| Crystal | Space group | System | Functional | Remark | Structural energy difference relative to the P4/mmm form [meV per atom] |
|---|---|---|---|---|---|
| Pb₂ZrTiO₆ | No. 160 | - | rSCAN | doubtful: it includes the strain energy of another functional's geometry | -42.85 |
| Ba₂ZrTiO₆ | No. 123 | space group Pmm2 prior to optimization | MACE-MPA-0 (machine-learned potential) | - | 0.00 |